First-principles data

compound	space group	method	E_form [eV/atom]
YMnH8	Fm-3m	PBEsol	-0.19
ordered Ga1.5Al0.5O3	#146	r2SCAN	-2.37